{"compound": "GaSiPS", "space_group": "P3m1", "method": "r2SCAN+rVV10", "exfoliation energy [meV/Å²]": 15.2, "exfoliation energy [meV/atom]": 42, "exfoliation energy from a better stacking [meV/Å²]": 16.3, "layer step in vacuum level [eV]": 0.29}
{"compound": "zinc-blende AlAs", "system": "interstitial phosphorus diffusion, charge state -1", "method": "CCSD(T) embedded in RPA+", "migration barrier (in all three dimensions) [eV]": 1.02}